Calculated properties

amorphous ternary oxide containing indium and gallium in a mole ratio of 1 to 1, O atom (neighbours Ga at 1.85 Å (which has 5 O), Ga at 1.97 Å (4 O), In at 2.17 Å (5 O), In at 2.54 Å (6 O); 2.48 Å from the defect) at an O vacancy holding two H (charge 0; as two H on metals; the missing O was bonded to 2 In and 2 Ga; nearest metals Ga at 2.2 Å, Ga at 2.2 Å, In at 2.3 Å, In at 2.8 Å and In at 3.4 Å)
functional: HSE06 on r2SCAN geometries
remark: such values missed their lab check; a learned potential made the glass; the sign means little, as η is near 1
¹⁷O QCC (C_Q): -1.98 MHz
EFG asymmetry parameter η: 0.96